Q: What does r²SCAN+rVV10 give for the band of the twist of NH2 bonded to Hf and Si (mixed with the wag of NH2 bonded to Hf and Si; 2 modes per cell) at the reacting site before the step N-HfCl3* + N2H4 → N-HfCl2(NHNH2)* + HCl (earlier: HfCl4 binds at N-H and loses Cl as HCl) on β-Si3N4(0001) with 6.0 NH2/nm² and 6.0 NH/nm² (cell covering 1.5 square nanometres) (remark: such values missed their lab check in r2SCAN+rVV10)?
A: The lowest harmonic frequency in the band is 964 cm^-1 and the highest harmonic frequency in the band is 978 cm^-1.